Calculated properties

Formula, System, Method, Remark, IR intensity per cell from the dynamic dipole normal to the surface [km/mol]
AlN(10-10) slab with a single H adsorbed on every top-layer N and a single NH2 on every top-layer Al, "band of the antisymmetric Si-C stretch of CH3 bonded to Si (mixed with the rock of CH3 bonded to Si; 2 modes per cell) at the reacting site after the step N-H* + SiMe3(NMe2) → N-SiMe3* + HNMe2, slab model with a cell area of 0.9 nm²", r2SCAN+rVV10, not checked against measurements; the product may have lower forms, 1.1